Simulation summary

ZnCdO₂ [P4̄m2, no. 115], -2.4% biaxial strain in the (001) plane | PET-MAD-S 1.6 (machine-learned potential) (remark: without LO-TO splitting) | highest zone-center phonon frequency: 524 cm⁻¹